First-principles data

Q: What does a mean-field microkinetic model on RPBE//rev-vdW-DF2 (worse than guessing on published processes) give for thermal ALD of NiSi2 on Si-terminated NiSi2(111) from Ni(CH2CHCH2)Cp, then SiH3Cl (doses: 10 Pa for 2 s then 100 Pa for 10 s, with 5 s purges) (remark: this model missed its lab check; growth from the precursor alone may be false; the model has no sink for the precursor's carbon, so any that stays limits growth; some by-products' volatility is assumed; saturation is unsure, as dense layers rebuild the surface; no growth of NiSi2, with solid SiC favoured; that may be false, as this functional puts deposition too far uphill)?
A: The net growth per cycle (GPC) of Ni at 100 °C is 0.00 atoms/nm² and the net growth per cycle (GPC) of Si at 100 °C is 0.00 atoms/nm².

Task: estimate the r2SCAN+rVV10 result for the reaction Si-CH3 + HF → Si-F + CH4 of one molecule with one Si-CH3 bond in porous organosilicate glass (SiCOH) with two methyl groups to three Si (modelled as Si27C18O45H54) (at one 1.84 Å bond picked for a low product, with the attacked Si bonded to 3 O and 1 C, and the leaving C to 3 H and 1 Si at angles of 109°, 111° and 113° to the bond) (remark: barely checked against measurements; the glass is a bond-switching model; probably about 0.2 eV too low, to judge by coupled cluster on molecules).
Answer: relative TS energy ΔETS (w.r.t. the gas-phase reactant and guest-free glass) 1.37 eV and barrier height from the molecule's lowest-energy configuration adjacent to the bond 1.59 eV

Q: What does PBEsol on r2SCAN geometries give for Ga replacing In at the I2 fault, (0001) plane, in InN [P6₃mc] (q = 0) (remark: not checked against measurements)?
A: The E_seg at the site nearest the fault plane, negative for binding is 0.016 eV and the E_seg at the most stable site near the fault, negative for binding is -0.001 eV.

Task: estimate the r2SCAN meta-GGA result for a substitutional Rh dopant in Mo [Im-3m] (remark: the same calculation in PBEsol missed its lab check).
Answer: isotropic elastic dipole (positive for lattice expansion) -3.0 eV

Task: estimate the rev-vdW-DF2 result for the surface reaction CHCCHCCCH(ads) + O(ads) → CHCCCHCC(ads) + OH(ads) on Ru(10-11).
Answer: C-H separation at the saddle point for the dissociating bond 1.38 Å, H-O bond length in the transition state (forming bond) 1.28 Å, magnitude of the imaginary vibrational wavenumber at the saddle point, slab kept rigid 1580 cm-1, net QTAIM charge on the adsorbate in the transition state -1.83 e and change in forward activation energy on including zero-point energy -0.13 eV

Q: What does HSE06 on r2SCAN+rVV10 geometries give for Y-doped antipolar o-ZrO₂ (Pbca), Y on 6.25% of cation sites, 1.56% compensating and 1.56% uncompensated V_O as fractions of O sites (0 GPa, Zr₃₀Y₂O₆₂ quasirandom supercell, single configuration) (remark: not checked against measurements)?
A: The calculated band-gap energy (counting any defect levels) is 2.07 eV.

Task: estimate the r2SCAN with HSE06 band edges result for an As interstitial in α-Si₃N₄ [P31c] (remark: a lower state may be missing; the host's gap may be too narrow).
Answer: (-/2-) CTL above the VBM 4.96 eV, (-/2-) CTL below the CBM 1.17 eV, (2-/3-) CTL above the VBM 5.23 eV and (2-/3-) CTL below the CBM 0.90 eV

Q: What does HSE06 hybrid DFT give for the Σ5 (740)/(810)[001] asymmetric tilt grain boundary in diamond-cubic Si (remark: not checked against measurements)?
A: The grain boundary energy is 0.421 J/m².